DFT results

amorphous InGaZnO4, Ga atom (bonded to 5 O; to 6 O without the defect; 2.25 Å from the defect) at an O vacancy (charge 0; the missing O was bonded to 2 In, 1 Ga and 1 Zn; nearest metals In at 1.8 Å, Zn at 1.9 Å, Ga at 2.2 Å, In at 2.7 Å and Zn at 3.2 Å); DFT (r2SCAN) (remark: such values missed their lab check; a learned potential made the glass); C_Q(⁷¹Ga) 20.0 MHz; asymmetry η_Q of the quadrupole coupling tensor 0.07